Simulation summary

Crystal & Symmetry & System & Method & Result \\
\hline
(NO)(PF6) & Pc, #7 & - & BSE on r2SCAN & O K-edge XLD 13.28 Mb; redshift of the first oxygen K-edge peak from the conduction band onset by the Bethe-Salpeter equation 8.1 eV \\
Sr2BiF2 & I4/mmm, #139 & - & r2SCAN+rVV10 & G-modulus 24 GPa; elastic modulus (E) 62 GPa \\
MgMnB4 & Pbam, #55 & - & HSE & formation enthalpy -0.13 eV per atom \\
LiIrSe2 & P-3m1, #164 & (0001) facet & r2SCAN+rVV10 & ionization potential 2.97 eV \\
Ag2NOF7 & P2_1, #4 & - & the Bethe-Salpeter equation for an X-ray absorption spectrum (on r2SCAN's bands) & BSE absorption cross-section at the first O K-edge peak 8.86 Mb \\
ScSiS & P3m1, #156 & - & GGA-PBEsol & G-modulus 53 GPa; elastic modulus (E) 136 GPa \\
Mg2TiVWN5 & P6_3mc, #186 & - & r²SCAN & G-modulus 187 GPa; elastic modulus (E) 448 GPa \\
LaBiO2S & Cmcm, #63 & (1 3 0) facet & r²SCAN & ionization potential 4.91 eV \\
Y2BC2 & I4/mmm, #139 & - & GGA-PBEsol & density ρ 5.03 g/cm^3; density of states at the Fermi energy 0.49 per eV per atom \\
Ba2Pr3As4Br & R-3m & - & r2SCAN+rVV10 & G-modulus 32 GPa; elastic modulus (E) 79 GPa \\
Li2In2AlGe2As & Imm2, #44 & - & r2SCAN with the gap of HSE06, with independent particles & imaginary part of the film's refractive index at 365 nm 2.46; 365 nm refractive index (RI) of the film 4.07 \\
CsSbTe2Se2 & P-1 & - & r2SCAN+rVV10 & volume 36.8 Å3/atom \\
Na4TeO5 & I4, #79 & - & r²SCAN & calculated minimum direct band gap 2.63 eV \\
X1-Nd2SiO5 & - & - & r²SCAN & G-modulus 53 GPa; elastic modulus (E) 138 GPa \\
Ag2Au3Ga & C2/c & - & r²SCAN & formation enthalpy -0.10 eV per atom \\
Na2GaAlSn4 & P2_1, #4 & temperature: 900, bands: hse06, carriers: electrons, doping: 19 & r2SCAN's bands fitted to HSE06's (with spin-orbit coupling) & E_g of the adopted band structure in HSE06 with spin-orbit interaction 0.50 eV \\
Mg2IrTcO6 & P-1, #2 & - & r²SCAN & largest atom-resolved magnetic moment 1.40 μ_B; magnetic polarization J 0.00 T; energetic preference for ferromagnetism over the lowest-lying alternative ordering -178 meV per magnetic atom \\
Al5As2 & P-4m2, #115 & - & r²SCAN & density ρ 3.40 g/cm^3; ΔE vs. competing phases 130 meV/atom; cohesive energy per atom 3.61 eV per atom; density of states at the Fermi energy 0.28 per eV per atom \\
Y2Pt2O7 & Imma & - & HSE & volume 11.8 Å3/atom \\
Tb3PS2 & Immm, #71 & - & GGA-PBEsol & volume 21.2 Å3/atom \\
Sb4Te3 & R-3m, #166 & - & HSE06, intrinsic part, bands filled at 300 K & σ_SH (HSE06) 580 ħ/e S/cm; HSE06 intrinsic SHC for a spin current polarized along its flow direction 180 ħ/e S/cm \\
Li6Sn4S5 & C2/m, #12 & - & HSE & calculated band gap E_g 0.54 eV \\
TlCdAsSe3 & Pmn21 & - & r2SCAN+rVV10 & total magnetic moment per atom 0.00 Bohr magnetons per atom \\
CuPdO2 & Pmmm, #47 & - & HSE & calculated band gap E_g 0.90 eV \\